Calculated properties

ωB97M(2) with measured sublimation enthalpies and rev-vdW-DF2's formation energy of the solid gives the reaction Ru(EtCp)2(g) + SiH3CH3(g) → RuSi(s) + 2 cyclo[C(CHCH3)CHCHCHCH](g) + 1/7 cyclo[C(CCH2)CHCHCHCH](g) + 25/7 H2(g) (remark: the same calculation in ωB97M-V missed its lab check) a ΔrH(298 K) of 3.03 eV.

ωB97M-V with measured sublimation enthalpies predicts that the reaction MoO2(acac)2(g) + 4/3 AlH3(N(CH3)3)(g) → Mo(s) + 4/3 AlH2(acac)(g) + 4/3 N(CH3)3(g) + 10/3 CO(g) + 3 H2(g) (acac: acetylacetonate) (remark: this method missed its lab check) has a ΔrH(298 K) of 1.47 eV.